First-principles data

[r2SCAN meta-GGA] non-crystalline InGaZnO4 formed by cooling at 270 kelvin per picosecond, 9 O atoms (those within 4 Å of the defect) at an O vacancy holding one H (charge +1; as H on metal; the missing O was bonded to 2 In and 1 Ga; nearest metals Ga at 1.5 Å, In at 2.2 Å, In at 2.7 Å, Ga at 3.5 Å and Ga at 3.6 Å) (remark: not checked against measurements; a learned potential made the glass; without the cell's charged background, about 0.2 eV higher per unit of positive charge): mean O 1s binding energy shift in the initial-state approximation, relative to the same atoms without the defect = 0.01 eV